With transition-state theory on r²SCAN+rVV10, we obtain for (1,3-cyclohexadiene)(p-cymene)ruthenium adsorbed on a full inhibitor layer of acetylacetone (enol) (bound by Hacac → C5H7O2* + ½ H2; 2.5 per nm²), less one molecule per cell, on clean Ru(0001) surface (1.57 nm² cell) (remark: not checked against measurements; with estimated vibrations) an activation energy for molecular desorption from the Arrhenius equation at 250 °C of 0.94 eV, a log10(ν_des / s⁻¹) for desorption of the intact molecule at 250 °C of 18.9, a log10 of the first-order rate constant for molecular desorption in s⁻¹ at 150 °C of 7.7, a log10 of the first-order rate constant for molecular desorption in s⁻¹ at 250 °C of 9.9 and a log10 of the first-order rate constant for molecular desorption in s⁻¹ at 350 °C of 11.3. Calculations on a substitutional F impurity at the O site neighboring a vacancy on the O sublattice in hafnon (HfSiO₄) (in its lowest form at each charge) with hybrid DFT (HSE06) (remark: not checked against measurements) yield a lowest principal value of the elastic dipole tensor for q = +3, EF = E_VBM (positive = expansive) of 2.2 eV, an elastic dipole tensor, middle principal component, q = +3, EF at VBM, positive if the defect expands the lattice of 4.7 eV and a highest elastic dipole principal value for the defect with charge +3, Fermi level at the top of the valence band (expansion positive) of 16.1 eV. With rev-vdW-DF2, we obtain for the band of the bend of CH bonded to two C and Hf (the 2nd highest in wavenumber of 6 such; one mode per cell) at the reacting site after the step O-Hf(C5H5)(NMe2)2* → O-HfH(C5H5)(NMe2)* + MeN=CH2 (earlier: HfCp(NMe2)3 binds at O-H and loses NMe2 as HNMe2) on α-cristobalite SiO2(101) with 4.9 single silanols per nm² (1.6 nm² cell) (remark: not checked against measurements; the product may have lower forms) an infrared intensity per cell for polarization perpendicular to the surface of 0.2 km/mol. With HSE06 on r²SCAN geometries, we obtain for an In atom (bonded to 5 O; 3.41 Å from the defect) at an O vacancy (charge +2; the missing O was bonded to 2 In and 1 Ga; nearest metals Ga at 1.7 Å, In at 2.5 Å, In at 2.7 Å, Zn at 3.1 Å and In at 3.4 Å) in a-InGaZnO₄ at a low density of 4.75 g/cm³ (remark: such values missed their lab check, which had only other elements; a learned potential made the glass) a nuclear quadrupole interaction constant C_Q(¹¹⁵In) of -188 MHz.